{"formula": "Ga2PAs", "sg": "P-4m2", "case": "neutral Ga vacancy (next to 4 P), 32-atom cell", "xc": "r2SCAN meta-GGA", "remark": "doubtful", "net spin moment of the cell [μB]": 0.186, "largest spin moment on one atom [μB]": 0.022}
{"formula": "GaIn2PSb2", "sg": "P3m1, trigonal", "case": "neutral Ga antisite on the P site, periodic cell with 24 atoms", "xc": "MN15", "remark": "doubtful: the moment doesn't fit the electron count, so bands are partly filled on this k-mesh", "calculated gap between filled and empty levels [eV]": 0.000, "net spin moment of the cell [μB]": 1, "largest spin moment on one atom [μB]": 0.137}
{"formula": "Ba2CuAgNi2F12", "sg": "C2", "xc": "DFT-LDA", "calculated band gap [eV]": 0.00}
{"formula": "Cs2NaScH6", "sg": "Fm-3m", "case": "(110) surface, 9.4 Å film", "xc": "N12-SX", "calculated smallest direct gap [eV]": 4.021}
{"formula": "MgLiBN2", "sg": "I-4m2, tetragonal", "case": "(100) face, 7.6 Å slab", "xc": "r2SCAN meta-GGA", "ionization potential [eV]": 4.94}
{"formula": "Ti2MgC", "sg": "R-3m, rhombohedral", "case": "neutral Mg vacancy, periodic cell with 28 atoms", "xc": "DFT (PBEsol)", "remark": "doubtful: the average over energy may be far from the value at the Fermi level itself, and can even change the other way", "density of states within about 0.4 eV of the Fermi level [states/eV per atom]": 0.582}
{"formula": "AgS2", "sg": "Pa-3, cubic", "case": "neutral S vacancy, periodic cell with 24 atoms", "xc": "r2SCAN meta-GGA", "density of states within about 0.4 eV of the Fermi level [states/eV per atom]": 0.466}
{"formula": "WZrSi", "sg": "Pnma, orthorhombic", "xc": "PET-MAD-S 1.6 (machine-learned potential)", "bulk modulus [GPa]": 180}
{"formula": "Pt7CaBa2B2", "sg": "C2/m, monoclinic", "xc": "HSE06 hybrid DFT", "density of states within about 0.4 eV of the Fermi level [states/eV per atom]": 0.177}
{"formula": "Ni4Au3", "sg": "I4/mmm", "xc": "DFT (PBEsol)", "density of states within about 0.2 eV of the Fermi level [states/eV per atom]": 1.230, "spin polarisation near the Fermi level [%]": -68.29, "largest spin moment on one atom [μB]": 0.533}
{"formula": "BaAg2HfSe4", "sg": "I222", "xc": "TASK", "mean electron effective mass [electron masses]": 0.72}
{"formula": "RuAsSe", "sg": "P21/c, monoclinic", "case": "(001) face, 5.7 Å slab", "xc": "TASK", "remark": "doubtful: the gap is so narrow that the bands may be crossed or inverted", "calculated smallest direct gap [eV]": 0.118}